DFT results

[DFT-r2SCAN] trigonal V₃Mn₂Co in No. 164: shear modulus = 115 GPa, Young's modulus = 269 GPa